Simulation summary

Within MACE-MPA-0 (machine-learned potential), ZrAgIn₂ in P4/mmm is found to have an E_form of -0.25 eV per atom.

Within DFT (PBEsol), Na₂CuRhCl₆ in R3 (remark: without LO-TO splitting) is found to have a highest phonon wavenumber at q = 0 (without LO–TO splitting) of 327 cm⁻¹.